Computed values

orthorhombic NbSnSb in Fmmm, orthorhombic
functional: r2SCAN meta-GGA
interband ε2 (0.5 eV): 30
interband ε2 (0.75 eV): 37
interband ε2 (1 eV): 23
interband ε2 (1.25 eV): 22
interband ε2 (1.5 eV): 21
interband ε2 (2 eV): 23

Au3Bi in R-3m
functional: r2SCAN meta-GGA
interband ε2 (3 eV): 16
interband ε2 (5 eV): 6.1

monoclinic ZnGa8Al2 in C2/m, monoclinic
functional: r2SCAN meta-GGA
interband ε2 (0.5 eV): 241
interband ε2 (0.75 eV): 163
interband ε2 (1 eV): 113
interband ε2 (1.25 eV): 73
interband ε2 (1.5 eV): 49
interband ε2 (2 eV): 25

rhombohedral As8Te3 in R-3m, rhombohedral
functional: r²SCAN+rVV10
interband ε2 (3 eV): 19
interband ε2 (5 eV): 5.9

Hf2NiPtCu2Al2 in P-4m2
functional: r2SCAN meta-GGA
interband ε2 (3 eV): 14
interband ε2 (5 eV): 12

orthorhombic PuNi in Cmcm, orthorhombic
functional: r2SCAN meta-GGA
interband ε2 (0.5 eV): 55
interband ε2 (0.75 eV): 43
interband ε2 (1 eV): 32
interband ε2 (1.25 eV): 33
interband ε2 (1.5 eV): 32
interband ε2 (2 eV): 24

Cu4ZnSi in Cmcm
functional: r2SCAN meta-GGA
interband ε2 (0.5 eV): 117
interband ε2 (0.75 eV): 48
interband ε2 (1 eV): 30
interband ε2 (1.25 eV): 22
interband ε2 (1.5 eV): 15
interband ε2 (2 eV): 11

orthorhombic ScZr in Pmmn, orthorhombic
functional: r2SCAN meta-GGA
interband ε2 (0.5 eV): 48
interband ε2 (0.75 eV): 43
interband ε2 (1 eV): 34
interband ε2 (1.25 eV): 29
interband ε2 (1.5 eV): 23
interband ε2 (2 eV): 23

orthorhombic Zr5AsP4 in Immm, orthorhombic
functional: r2SCAN meta-GGA
interband ε2 (0.5 eV): 51
interband ε2 (0.75 eV): 22
interband ε2 (1 eV): 15
interband ε2 (1.25 eV): 11
interband ε2 (1.5 eV): 8.4
interband ε2 (2 eV): 7.4

orthorhombic YMg3Pt2 in Pmc2_1, orthorhombic
functional: r2SCAN meta-GGA
interband ε2 (0.5 eV): 72
interband ε2 (0.75 eV): 44
interband ε2 (1 eV): 36
interband ε2 (1.25 eV): 29
interband ε2 (1.5 eV): 26
interband ε2 (2 eV): 18

hexagonal BaZnAl in P-6m2, hexagonal
functional: r2SCAN meta-GGA
interband ε2 (3 eV): 6.7
interband ε2 (5 eV): 5.4

Zr2Mn3Al in P63/mmc
functional: r2SCAN meta-GGA
interband ε2 (3 eV): 14
interband ε2 (5 eV): 7.6

tetragonal Ca4ScPd5 in P4/mmm, tetragonal
functional: r2SCAN meta-GGA
interband ε2 (3 eV): 5.3
interband ε2 (5 eV): 5.7

tetragonal PdAl4Si in I4_1/amd, tetragonal
functional: r2SCAN meta-GGA
interband ε2 (3 eV): 21
interband ε2 (5 eV): 6.3

orthorhombic BaRuSi in Cmcm, orthorhombic
functional: r²SCAN+rVV10
interband ε2 (0.5 eV): 23
interband ε2 (0.75 eV): 22
interband ε2 (1 eV): 21
interband ε2 (1.25 eV): 13
interband ε2 (1.5 eV): 7.9
interband ε2 (2 eV): 7.7

YScZn2 in P4/mmm
functional: r2SCAN meta-GGA
interband ε2 (3 eV): 11
interband ε2 (5 eV): 5.6

orthorhombic ZrTiRh2 in Cmcm, orthorhombic
functional: r2SCAN meta-GGA
interband ε2 (3 eV): 22
interband ε2 (5 eV): 12

tetragonal LiPd2Tl in I4/mmm, tetragonal
functional: r2SCAN meta-GGA
interband ε2 (3 eV): 8.8
interband ε2 (5 eV): 5.7

rhombohedral RuPt2Al4 in R-3m, rhombohedral
functional: r2SCAN meta-GGA
interband ε2 (0.5 eV): 17
interband ε2 (0.75 eV): 19
interband ε2 (1 eV): 23
interband ε2 (1.25 eV): 22
interband ε2 (1.5 eV): 15
interband ε2 (2 eV): 13

Sc2TiMnSi2 in P-4m2
functional: r2SCAN meta-GGA
interband ε2 (0.5 eV): 36
interband ε2 (0.75 eV): 32
interband ε2 (1 eV): 25
interband ε2 (1.25 eV): 22
interband ε2 (1.5 eV): 25
interband ε2 (2 eV): 17

tetragonal Zr2VAlN in P4/mmm, tetragonal
functional: r2SCAN meta-GGA
interband ε2 (0.5 eV): 25
interband ε2 (0.75 eV): 27
interband ε2 (1 eV): 29
interband ε2 (1.25 eV): 26
interband ε2 (1.5 eV): 22
interband ε2 (2 eV): 21

La5Co2In in Immm
functional: r2SCAN meta-GGA
interband ε2 (3 eV): 13
interband ε2 (5 eV): 5.7

Y4Mg3In in R-3m
functional: r2SCAN meta-GGA
interband ε2 (3 eV): 12
interband ε2 (5 eV): 5.3

orthorhombic ScPt2Sn in Pmmn, orthorhombic
functional: r2SCAN meta-GGA
interband ε2 (0.5 eV): 61
interband ε2 (0.75 eV): 40
interband ε2 (1 eV): 30
interband ε2 (1.25 eV): 26
interband ε2 (1.5 eV): 22
interband ε2 (2 eV): 17

Ba2LaAu in P4mm
functional: r2SCAN meta-GGA
interband ε2 (3 eV): 4.8
interband ε2 (5 eV): 4.5

orthorhombic VRh3Pt2 in Cmmm, orthorhombic
functional: r2SCAN meta-GGA
interband ε2 (0.5 eV): 182
interband ε2 (0.75 eV): 105
interband ε2 (1 eV): 79
interband ε2 (1.25 eV): 67
interband ε2 (1.5 eV): 61
interband ε2 (2 eV): 36

orthorhombic Sc3As2Se in Immm, orthorhombic
functional: r2SCAN meta-GGA
interband ε2 (3 eV): 11
interband ε2 (5 eV): 8.8

orthorhombic CaPd5Au6 in Cmmm, orthorhombic
functional: r2SCAN meta-GGA
interband ε2 (3 eV): 12
interband ε2 (5 eV): 5.4

orthorhombic LaRh5 in Imma, orthorhombic
functional: r2SCAN meta-GGA
interband ε2 (0.5 eV): 148
interband ε2 (0.75 eV): 84
interband ε2 (1 eV): 57
interband ε2 (1.25 eV): 46
interband ε2 (1.5 eV): 40
interband ε2 (2 eV): 30

La2Pt3CuZn4 in P-4m2
functional: r2SCAN meta-GGA
interband ε2 (3 eV): 11
interband ε2 (5 eV): 5.3

orthorhombic VCrNiIr in Pmmm, orthorhombic
functional: r2SCAN meta-GGA
interband ε2 (3 eV): 26
interband ε2 (5 eV): 7.9

orthorhombic Ba3Pd2As3 in Cmcm, orthorhombic
functional: r²SCAN+rVV10
interband ε2 (0.5 eV): 12
interband ε2 (0.75 eV): 4.8
interband ε2 (1 eV): 5.7
interband ε2 (1.25 eV): 6.3
interband ε2 (1.5 eV): 11
interband ε2 (2 eV): 10